Calculated properties

DFT (r2SCAN) gives the (10-11) surface plane of Cu7Al6 (space group #166) (8.3 Å film) a mean distance to the nearest neighbour of 2.478 Å, a distance between the film's outermost nuclei of 7.613 Å and a shortest distance between two atoms of 2.353 Å.
DFT (PBEsol) predicts that a thin film exposing the (110) face of Ba2ZnIn (about 14 Å thick) has a density of states within about 0.2 eV of the Fermi level of 0.886 states/eV per atom.